DFT results

non-crystalline (HfO2)0.56(TiO2)0.44 was studied in r2SCAN+rVV10 (remark: a learned potential made the glass), where its harmonic vibrational heat capacity per unit mass at 100 K equals 0.143 kJ/(kg K), its harmonic vibrational heat capacity per unit mass at 150 K equals 0.220 kJ/(kg K), its harmonic vibrational heat capacity per unit mass at 200 K equals 0.282 kJ/(kg K), its harmonic vibrational heat capacity per unit mass at 250 K equals 0.328 kJ/(kg K), its harmonic vibrational heat capacity per unit mass at 300 K equals 0.363 kJ/(kg K) and its harmonic vibrational heat capacity per unit mass at 400 K equals 0.407 kJ/(kg K).
Within HSE06 hybrid DFT, non-crystalline Ge21Se79 (remark: a learned potential made the glass) is found to have a calculated gap without tail states of 2.394 eV.
Within r2SCAN meta-GGA, non-crystalline (SiO2)0.634(La2O3)0.242(TiO2)0.124 (remark: a learned potential made the glass) is found to have a formation energy of -3.287 eV per atom.
Within r2SCAN meta-GGA, a-Mo77Si23 (remark: a learned potential made the glass) is found to have a mass density ρ_m of 8.78 g/cm³.
As on Al's site in amorphous Al2O3 (mean over sites) was studied in HSE06 hybrid DFT (remark: this method missed its lab check; a learned potential made the glass; often inside a band), where its ε_vert(0→+1) − E_VBM equals 0.11 eV and its energy separation from the vertical 0 → +1 level up to the conduction band edge equals 5.35 eV.
Within r2SCAN meta-GGA, amorphous Fe80B13Si7 (remark: a learned potential made the glass) is found to have a harmonic vibrational heat capacity per unit mass at 100 K of 0.234 kJ/(kg K), a harmonic vibrational heat capacity per unit mass at 150 K of 0.335 kJ/(kg K), a harmonic vibrational heat capacity per unit mass at 200 K of 0.394 kJ/(kg K), a harmonic vibrational heat capacity per unit mass at 250 K of 0.431 kJ/(kg K), a harmonic vibrational heat capacity per unit mass at 300 K of 0.454 kJ/(kg K) and a harmonic vibrational heat capacity per unit mass at 400 K of 0.480 kJ/(kg K).
non-crystalline Ge15Sb25Te31Se29 was studied in r2SCAN with HSE06's shift (remark: a learned potential made the glass; this method failed a lab check: Tauc gap, between like materials), where its calculated E_g (Tauc) equals 0.840 eV.
non-crystalline Hf0.71Al0.29O1.59N0.177 was studied in r2SCAN+rVV10 (remark: a learned potential made the glass; this method failed its lab check; its conductivities tend to be low), where its κ_AF(600 K) equals 1.04 W m⁻¹ K⁻¹.